Calculated properties

AsCsO3 (#14); hybrid DFT (HSE06); computed smallest valence-to-conduction band separation at the same k-point: 5.61 eV; computed energy gap including spin-orbit interaction: 5.53 eV
Ba2Cu3F14Zn (#15); DFT (r2SCAN); elastic modulus c44: 21.3 GPa; elastic modulus c55: 28.8 GPa; elastic modulus c66: 19.1 GPa; elastic modulus c15: -3.4 GPa; elastic modulus c25: -2.6 GPa; elastic modulus c35: 4.8 GPa